optB86b-vdW on r2SCAN geometries run on NiSi2 in Fm-3m, dissolved Fe, rich limits set by the pure elements or spontaneous vacancies, ignoring other compounds (remark: the same calculation in r2SCAN missed its lab check) finished: Q (V_Ni mechanism, equilibrium, Ni-rich, from the most stable site) = 6.36 eV, activation energy for Ni-vacancy-mediated diffusion at equilibrium under Si-rich conditions, referenced to the most stable site = 5.38 eV
optB86b-vdW on r2SCAN geometries run on Ni₂Si (dinickel silicide) in Pnma, no. 62, Rh impurity, rich limits from the elemental reference phases or the onset of spontaneous vacancy formation, neglecting secondary compound phases (remark: the same calculation in r2SCAN missed its lab check) finished: Q (V_Ni mechanism, equilibrium, Ni-rich, from the most stable site) = 2.26 eV, activation energy for Ni-vacancy-mediated diffusion at equilibrium under Si-rich conditions, referenced to the most stable site = 1.46 eV
r2SCAN run on Ni₃Si (trinickel silicide) in Pm3̄m, no. 221, Sc impurity, rich limits from the elemental reference phases or the onset of spontaneous vacancy formation, neglecting secondary compound phases (remark: this method missed its lab check; this route is in doubt) finished: Q (V_Ni mechanism, equilibrium, Ni-rich, from the most stable site) = 3.97 eV, activation energy for Ni-vacancy-mediated diffusion at equilibrium under Si-rich conditions, referenced to the most stable site = 1.82 eV